DFT results

Within GGA-PBEsol, the (100) surface of Ga5PSb4 [Imm2] (4.2 Å film) is found to have an ionization potential of 4.97 eV.
a (100)-oriented monoclinic BiScS₃ surface [P2₁/m, No. 11] (thickness t = 12.2 Å) was studied in optB86b-vdW, where its ionization potential equals 6.67 eV.